hybrid DFT (HSE06) run on non-crystalline Si2N2O, Tl_Si (remark: this method failed its lab check in oxides; a learned potential made the glass) finished: standard deviation over sites of the transition level above valence band (0/-1) = 0.47 eV, standard deviation over sites of the transition level above valence band (-1/-2) = 0.57 eV
hybrid DFT (HSE06) run on non-crystalline Y2O3, Sc_Y, mean across sites (remark: this method failed its lab check; a learned potential made the glass; the carrier often lies away from the defect) finished: transition level above valence band (+1/0) = 0.77 eV, transition level below conduction band (+1/0) = 4.43 eV, transition level above valence band (0/-1) = 4.82 eV, transition level below conduction band (0/-1) = 0.37 eV
DFT (r2SCAN) run on non-crystalline Al-P-Si-O (cation ratio Al:P:Si = 58:24:18) (remark: a learned potential made the glass) finished: static dielectric constant = 5.153
r2SCAN+rVV10 run on amorphous Ca38B37Si25 oxide (remark: a learned potential made the glass) finished: harmonic heat capacity (100 K) = 0.314 J/(g K), harmonic heat capacity (150 K) = 0.471 J/(g K), harmonic heat capacity (200 K) = 0.594 J/(g K), harmonic heat capacity (250 K) = 0.693 J/(g K), harmonic heat capacity (300 K) = 0.774 J/(g K), harmonic heat capacity (400 K) = 0.897 J/(g K)
r2SCAN with HSE06's shift run on amorphous Hf67Al23La5Si5 oxide (remark: a learned potential made the glass) finished: theoretical Tauc gap = 5.598 eV, refractive index at 633 nm = 1.969
DFT (r2SCAN) run on a-Ni-P-Si (23 at.% P and 6 at.% Si, balance Ni) (remark: a learned potential made the glass) finished: density = 7.60 g/cm³
r2SCAN+rVV10 run on non-crystalline In-Sn-Si-O (cation ratio In:Sn:Si = 54:31:15) (remark: a learned potential made the glass) finished: density = 6.154 g/cm³, Young's modulus = 103.750 GPa, mean coordination of the cations = 5.491, mean bond length = 2.068 Å, formation energy = -1.955 eV/atom
r2SCAN+rVV10 run on non-crystalline As-Sb-Se-Te (31 at.% Sb, 21 at.% Se and 13 at.% Te, balance As) (remark: a learned potential made the glass) finished: mean Born charge (As) = -0.06 e, mean Born charge (Sb) = 2.56 e, mean Born charge (Se) = -2.31 e, mean Born charge (Te) = -2.03 e
r2SCAN+rVV10 run on amorphous Si56La35Sr9 oxide (remark: a learned potential made the glass; this method failed its lab check; its conductivities tend to be low) finished: Allen-Feldman thermal conductivity at 300 K = 0.625 W/(m K), thermal diffusivity at 300 K = 0.312 mm²/s
r2SCAN+rVV10 run on non-crystalline Si-Al-Ca-O (cation ratio Si:Al:Ca = 49:34:17) (remark: a learned potential made the glass) finished: harmonic heat capacity (500 K) = 0.957 J/(g K), harmonic heat capacity (600 K) = 1.01 J/(g K)
r2SCAN+rVV10 run on amorphous Si57H43 at 1.706 g/cm³ (remark: a learned potential made the glass) finished: Young's modulus = 43.653 GPa, mean coordination = 3.982, mean bond length = 2.352 Å, formation energy = 0.158 eV/atom, pressure = 0.028 GPa
r2SCAN+rVV10 run on non-crystalline Hf-Y-La-Al-O (cation ratio Hf:Y:La:Al = 43:37:15:5) (remark: a learned potential made the glass) finished: harmonic heat capacity (100 K) = 0.147 J/(g K), harmonic heat capacity (150 K) = 0.216 J/(g K), harmonic heat capacity (200 K) = 0.269 J/(g K), harmonic heat capacity (250 K) = 0.307 J/(g K), harmonic heat capacity (300 K) = 0.334 J/(g K), harmonic heat capacity (400 K) = 0.367 J/(g K)